Computed values

Crystal	Symmetry	Case	Method	Remark	E_form [eV]
C5 Hf1 Ta3 W1	Cm, no. 8	V(C)× (site 4 of 5), 30 atoms per supercell, pure elements as reference	rev-vdW-DF2	doubtful: it includes the strain energy of another functional's geometry	-0.36
Mg1 Se3 Zn2	P3m1, no. 156	Zn(Mg)×, 24 atoms per supercell, pure elements as reference	LDA	doubtful: it includes the strain energy of another functional's geometry	1.01
Hf1 N3 Ti1 Zr1	Imm2, no. 44	V(Ti)×, 30 atoms per supercell, pure elements as reference	PET-MAD-S 1.6 (machine-learned potential)	-	2.11
C6 Ge2 Si7 Sn1	Pm, no. 6	Sn(Si)× (site 7 of 7), 32 atoms per supercell, pure elements as reference	GGA-PBEsol	-	2.31
VTi3Si4	Pmmm	neutral V-on-Si antisite (site 1 of 2), 32-atom cell, from the pure elements	r²SCAN	-	0.33
Bi1 Ge2 Sb1 Te5	Cm, no. 8	V(Te)× (site 2 of 5), 36 atoms per supercell, pure elements as reference	SevenNet-0 (machine-learned potential)	-	0.73
tetragonal rutile SnO₂	-	V(O)×, 24-atom cell, Sn-rich growth conditions	MACE-MPA-0 (machine-learned potential)	-	1.61
Mg1 O3 Zn2	Cmc2₁, no. 36	V(Zn)× (site 1 of 2), 24 atoms per supercell, pure elements as reference	r²SCAN	doubtful: it includes the strain energy of another functional's geometry	6.31